Hf4CoNi3Si4 (Pmm2), on the lattice of V4CoNi3Si4 by r2SCAN+rVV10 => theoretical band gap Eg 0.0 eV
BaSrCl4 (#123) by PBE0 => theoretical band gap Eg 7.1 eV
ScSeCl7 (#1), constrained to the AlSeCl7 lattice by HSE06+D3(BJ) => theoretical band gap Eg 4.2 eV
chalcopyrite ZnSnSb2, (110) plane strained biaxially by -2% by HSEsol+SOC => theoretical band gap Eg 0.3 eV; vs experimental value: unstrained ZnSnSb2 (chalcopyrite, I-42d): band gap 0.4 eV